compound  space group  case  theory  remark  result
reaction Cu(cod)* → Cu(cyclo[CH2CH2CHCHCH2CHCHCH])* + H* on Al-terminated θ-CuAl2(001)  -  cod: 1,5-cyclooctadiene  rev-vdW-DF2  this method puts whole depositions too far uphill  ΔE_rxn (species adsorbed separately) 0.14 eV
freestanding polar orthorhombic (Pmn2_1) HfO2 (010) slab with 5 cation layers  -  indexed on a 3.4 × 5.1 × 3.8 Å cell, bare  PBEsol on r2SCAN+rVV10 geometries  not checked against measurements  surface energy (mean of both faces) 1.5 J m-2; energy with respect to the bulk monoclinic (P21/c) phase 607.3 meV per cation; bulk energy of the parent phase with respect to monoclinic P21/c bulk 115.1 meV per cation; absolute value of the vacuum-level discontinuity across the film 0.59 eV
ZrN  Fm-3m  C at an interstitial site, C takes a site of N and pushes that atom out, under 1 bar each of CH4 and H2, if no compound forms  RPBE on rescaled r2SCAN geometries  not checked against measurements  log₁₀ solubility of C (C/host atomic ratio) at 100 °C -61.3; log₁₀ solubility of C (C/host atomic ratio) at 400 °C -31.4; log₁₀ solubility of C (C/host atomic ratio) at 800 °C -17.3
amorphous InGaZnO4 (cooled at 3 K/ps)  -  O atom (bonded to 2 In, 1 Ga and 1 Zn; 3.17 Å from the defect) at an O vacancy holding one H (charge -1; as H on metal; the missing O was bonded to 3 In; nearest metals In at 1.6 Å, In at 2.1 Å, In at 2.2 Å, Ga at 2.9 Å and Ga at 3.5 Å)  DFT (r2SCAN)  such values missed their lab check; a learned potential made the glass; metals trap two of the electrons, and in HSE06 such forms are almost never as stable as charge +1; the sign means little, as η is near 1  ¹⁷O NMR quadrupolar coupling parameter C_Q -1.51 MHz; asymmetry parameter of the nuclear quadrupole interaction 0.92
La2O3  P-3m1  A-type structure, in shear on (11-20) along [0001], other stresses relaxed  DFT (r2SCAN)  the indices depend on the axes' setting, which may be turned 180° about c from the usual one  relative volume change at 1.4% shear strain 0.0 %; relative volume change at 3.5% shear strain 0.2 %; relative volume change at 7% shear strain 0.8 %; relative volume change at 10.5% shear strain 1.8 %; relative volume change at 14% shear strain 3.0 %; relative volume change at 17.5% shear strain 4.4 %
rupture of the Ge–H bond of the Ge model cluster GeH(GeH3)2–H by H3PO4(aq)  -  3 further explicit waters, etchant at 1 mol/L, direct path with no adduct  ωB97M-V/C-PCM//B3LYP-D4  this method missed its lab check  ΔG of the reactant complex vs. separated reactants (25 °C) 43.0 kJ mol⁻¹; activation free energy ΔG‡ for Ge–H scission with Ge–O bond formation and 3 H transfers at 25 °C (referenced to infinitely separated reactants) 161.2 kJ mol⁻¹; relative Gibbs energy of the post-reaction complex (25 °C, separated reactants as zero) 21.2 kJ mol⁻¹
Si(111), with one H on each top Si atom  -  ordered monolayer of the alkene C13H26 (Si-H* + R-CH=CH2 → Si-CH2CH2R*, R = undecyl), 3.91 molecules per nm², 2 per cell  rev-vdW-DF2  this kind of calculation missed its lab check; such changes were mostly too negative  work function shift ΔΦ on coating (vacuum-level step, excluding band bending) -0.65 eV
the aqueous cleavage of the Si-N bond of Si(NH2)(OH)2-N(SiH3)2 (a cluster model of silicon nitride) by HF with H3O⁺  -  3 further explicit waters, etchant at 1 mol/L, its parts already together, associative path  PBE0-D3(BJ)/SMD//B3LYP-D4  this method missed its lab check; the change with temperature is unreliable; probably overstates the barrier, as another protonated group would leave first; ωB97M-V's Si-N barriers are far below those from measured etch rates  log₁₀(k_TST/s⁻¹) per bond (80 °C, [preassociated etchant] = 1 M) 9.3
5-layer stack of WS2 in AbA BcB CbC AcA CbC stacking  -  sites lettered from the bottom, anions in capitals  r2SCAN+rVV10  not checked against measurements  interlayer binding energy E_b per interface 22.42 meV/Å^2; electrostatic potential offset between vacuum plateaus (top minus bottom) -53.0 mV; 2D sheet polarization normal to the plane (positive toward the top) -0.469 pC/m
bixbyite In2O3  -  Al replacing In neighboring C replacing O, in its lowest form at each charge  DD-r2SCAN  not checked against measurements  trace of the relaxation volume tensor for q = +4, E_F at the VBM 14.3 Å³; defect relaxation volume in charge state +4 at E_F = E_CBM 37.0 Å³; (dE_f/dε_∥)_min over orientations, (001) biaxial strain, tension positive, q = +4, E_F = E_VBM -234 meV/%; maximum dE_f/dε over defect orientations for biaxial tensile strain in the (001) plane, q = +4, E_F at the VBM -35 meV/%; strain derivative of the defect formation energy for uniaxial stress along [110] (tensile strain positive), charge state +4, E_F at the VBM, minimum over defect orientations -112 meV/%; max. dE_f/dε over orientations (uniaxial stress ∥ [110], tensile ε > 0, q = +4, E_F = E_VBM) 31 meV/%
the gas-phase dissociative ionization e⁻ + HfCl3(NHMe) → HfCl3⁺ + NHMe + 2 e⁻  -  -  ωB97M-V//ωB97X-D3(BJ)  not checked against measurements  thermodynamic threshold energy at 0 K 12.20 eV
pair of neutral Ti and Se atoms in vacuum  -  lowest electronic state found, spin-unrestricted  scalar-relativistic ωB97M-V  unlike r2SCAN's  difference between the numbers of majority- and minority-spin electrons at 1.1 Å 2; difference between the numbers of majority- and minority-spin electrons at 1.3 Å 2; difference between the numbers of majority- and minority-spin electrons at 1.4 Å 0.00; difference between the numbers of majority- and minority-spin electrons at 1.5 Å 0.00; difference between the numbers of majority- and minority-spin electrons at 1.6 Å 0.00
single Cu adatom on the Ru_0.75Zn_0.25 top layer of Ru(0001)  -  -  r2SCAN+rVV10  not checked against measurements; the slab's magnetism may be an artefact; the added element's arrangement is assumed  adatom migration barrier for hopping in the most favourable direction 0.309 eV
LaAuSb  P63/mmc  r2SCAN structure  HSE06 + Boltzmann transport with a constant mean free path  not checked against measurements; without dispersion, so weakly bound layers or chains may lie too far apart; its Fermi surface is small, so slight doping could change this greatly; this method found a gap on its coarse mesh, which may be false  orbital contribution to the transverse MR ratio (3-axis avg., B·λ = 100 T·nm) 15 %; orbital contribution to the transverse MR ratio (3-axis avg., B·λ = 1000 T·nm) 370 %; longitudinal orbital MR (three-axis average, field × mean free path = 100 T nm) 4.5 %; longitudinal orbital MR (three-axis average, field × mean free path = 1000 T nm) 25 %
gaseous [Li(NEt2)]2  -  -  PBE0-D3(BJ)  -  shortest Li-N distance, centre to ligand 1.917 Å; largest Li-N separation between central Li and a ligand N 1.943 Å; partial charge on the central Li from IAO population analysis 0.80 e; q_Bader(Li), central atom 0.89 e; M–M distance, where M is the central atom 2.247 Å
splitting of chemisorbed Mo(CH3) into a molybdenum adatom and adsorbed CH3 on Mo(110)  -  -  harmonic transition-state theory on RPBE//rev-vdW-DF2  -  log10 of the forward rate constant in s⁻¹ at 200 °C 11.4; log10 of the forward rate constant in s⁻¹ at 300 °C 11.6; log10 of the forward rate constant in s⁻¹ at 400 °C 11.7; log₁₀(k_−1/s⁻¹), reverse step, per site with θ = 1 for each reacting adsorbate, T = 300 °C 8.9
gaseous CH3OC(O)CH2  -  -  ωB97M-V//ωB97X-D3(BJ)  not checked against measurements  IP_ad (cation rearranges during geometry optimization) 8.38 eV
zinc-blende Si0.5Ge0.5  -  interstitial Au (Au(i)) diffusion, an ordered alloy, path: the lowest for long-range travel, charge +1  hybrid DFT (HSE06)  not checked against measurements  migration barrier 0.33 eV
additional Cs atom in F-doped silica glass (SiOF) with 7% F  -  charge +1, mean over cells  HSE06 on r2SCAN geometries  not checked against measurements; the glass is a bond-switching model  E_m for migration 10 Å away from the lowest-energy site 1.86 eV
Rh  Fm-3m  interstitial C (C(i)) diffusion  DFT (r2SCAN)  this method missed its lab check on diffusivities  classical energy barrier to three-dimensional migration (no ZPE) 1.63 eV; E_m (3D diffusion, with ZPE) 1.62 eV
gas-phase reaction Sn(iPr)(NMe2)3 → SnH(NMe2)3 + propene  -  -  r2SCAN-D4//PBE0-D3(BJ)  not checked against measurements  reaction enthalpy change, ΔH_rxn (298 K) 102.0 kJ mol⁻¹
ZrAl  Cmcm  vacancy on the Al sublattice  DFT (r2SCAN)  -  defect relaxation volume (96-site supercell) -5.2 Å³
pair of neutral Ni and As atoms in vacuum  -  lowest electronic state found, relative to the separate atoms  scalar-relativistic CCSD(T)  not checked against measurements  pair interaction energy at an interatomic distance of 0.25 Å 9522.4 eV; pair interaction energy at an interatomic distance of 0.8 Å 277.8 eV; pair interaction energy at an interatomic distance of 0.9 Å 164.9 eV; pair interaction energy at an interatomic distance of 1 Å 96.60 eV; pair interaction energy at an interatomic distance of 1.1 Å 57.36 eV; pair interaction energy at an interatomic distance of 1.2 Å 34.44 eV
bare β-Si3N4(0001)  -  C atom (bonded to H, 2 C and Ru, and to Si of the surface) of intact adsorbed RuCp2, coverage 0.67 per nm²  HSE06 ΔSCF on r2SCAN+rVV10 geometries  not checked against measurements; the surface is metastable, as it has a lower form; partly dissociated, with a bond stretched by over 18%  core-level C 1s binding-energy shift (relative to C bonded to H, 2 C and Ru in gaseous RuCp2) 0.85 eV
quartz (SiO2)  P3221  F replacing O neighboring Mg replacing Si, charge 0, spin 1/2, about C1 symmetry, nucleus: O with 2 Si at 1.60 to 1.63 Å, 2.54 Å from the atom with the most spin  hybrid DFT (HSE06)  HSE06, which gave the structure, may spread the hole too far  ¹⁷O A-tensor eigenvalue of smallest magnitude 6.98 MHz; intermediate-magnitude principal value of the ¹⁷O hyperfine tensor 7.14 MHz; ¹⁷O A-tensor eigenvalue of largest magnitude -20.1 MHz; core-polarization contribution to the ¹⁷O isotropic hyperfine coupling constant 7.31 MHz
wurtzite-structure GaN with 33.3% of its cation sites occupied by Gd  -  (0001) film at -1% biaxial strain, one quasi-random Ga32Gd16N48 cell, single domain  r2SCAN+rVV10  -  frozen-ion piezoelectric constant e33 -0.93 C/m²; internal-relaxation part of the piezoelectric stress coefficient e33 2.24 C/m²; clamped-ion elastic modulus C33 343 GPa
Co  P63/mmc  free-standing 1.06 nm thick (10-10) film, 10 atomic layers, both faces Co-terminated and cut 0.71 Å above the next layer  RPBE on rescaled PBEsol geometries  -  maximum atomic magnetic moment 1.83 μB; min. on-site moment μ_min (negative if antiparallel to μ_max) 1.66 μB; sum of local magnetic moments per 10-atom cell 17.12 μB
Cl substituting for Al at the coincidence interface of Al-terminated θ-CuAl2(001) with O-terminated α-quartz SiO2(0001)  -  one solute atom per 1.08 nm², matched at 3:5 surface cells, rotated by 15°, SiO2 strained by 3.5% and -0.4%  DFT (PBEsol)  not checked against measurements; an idealized interface, with no sites tried inside the SiO2; the partner has distorted; the solute relaxes over 1 Å off that site  min E_seg vs. substitutional solute in bulk CuAl2 (E_seg < 0: segregation favored) -2.76 eV
interstitial hydrogen in amorphous indium zinc oxide (In:Zn = 1:1)  -  charge -1, with H bonded to In at 1.80 Å, and 2.47 Å from the nearest O  DFT (r2SCAN)  a learned potential made the glass; this method's wavenumbers just missed their lab check  ω_max of H (harmonic) 1536 cm⁻¹; net atomic charge of H from Bader analysis -0.42 e
α-AlF3(01-12) at its fivefold site  -  reaction Al* + 3 F* + 2 C2H6(g) → Al vacancy + AlF(C2H5)2(g) + 2 HF(g) at a top Al atom (originally bonded to 5 F), 1.92 nm² cell  RPBE//r2SCAN+rVV10  r2SCAN+rVV10 missed its lab check on which materials etch  overall energy of reaction per atom etched 7.03 eV
amorphous ZrO2 between TiN(001) electrodes  -  Zr atom (bonded to 8 O at 2.08 to 2.57 Å; 5.4 Å into the amorphous ZrO2 from the electrode's outer plane) in a stack  DFT (r2SCAN)  one small model of the interface; the stack has a lower, rebuilt form  zirconium net charge from Bader partitioning of the ground-state density 2.68 e
4H-SiC (P63mc) with P on 2.78% of the Si sites (1.3×10²¹ cm⁻³)  -  periodic array of neutral dopants, site beside 4 C (quasi-cubic), at the undoped r2SCAN lattice, site symmetry 3m  DFT (r2SCAN)  the same calculation in HSE06 missed its lab check; another form is close in energy, and other methods may prefer it  relative shift in the optical (conductivity) effective mass caused by the spin–orbit interaction (undoped host, rigid-band model, matched electron concentration) 0.0 %